{"formula": "BaCaHgF₆", "sg": "Imm2", "xc": "SevenNet-l3i5 (machine-learned potential)", "min. optical phonon freq. at Γ (imag. as negative) [1/cm]": 69.80}
{"formula": "Au2Ga", "sg": "P63/mmc", "xc": "PBEsol", "min. optical phonon freq. at Γ (imag. as negative) [1/cm]": 58.77}
{"formula": "TaWTiRu", "sg": "F-43m", "case": "in the unit cell of TaWMoRu", "xc": "PBEsol", "min. optical phonon freq. at Γ (imag. as negative) [1/cm]": 156.0}
{"formula": "CsRb₂MgI₅", "sg": "Immm", "xc": "r2SCAN", "min. optical phonon freq. at Γ (imag. as negative) [1/cm]": 24.42, "average high-frequency dielectric constant": 2.978, "directionally averaged long-wavelength refractive index": 1.726}
{"formula": "RhCu", "sg": "P4mm", "xc": "PET-OMat-S (machine-learned potential)", "min. optical phonon freq. at Γ (imag. as negative) [1/cm]": 79.42}
{"formula": "V₂MoFe", "sg": "Fm-3m", "xc": "HSE06", "min. optical phonon freq. at Γ (imag. as negative) [1/cm]": 232.6}
{"formula": "CaCAs₂", "sg": "R-3m", "xc": "PET-MAD-S 1.6 (machine-learned potential)", "min. optical phonon freq. at Γ (imag. as negative) [1/cm]": 80.66}
{"formula": "BeCd₂ZnTe₄", "sg": "R3m", "xc": "r2SCAN", "min. optical phonon freq. at Γ (imag. as negative) [1/cm]": 24.74, "lattice contribution to the thermal conductivity normal to the c axis at 300 K [W/m-K]": 4.458}